First-principles data

indium scandium nitride (In2Sc3N5) (C2/m)
functional: DFT-PBEsol
bulk modulus B0: 198 GPa

Ti-Sn compound TiSn (P63/mmc)
functional: LAK
density of states within about 0.2 eV of the Fermi energy: 0.490 states/eV per atom
average Fermi velocity: 3.340 10⁵ m/s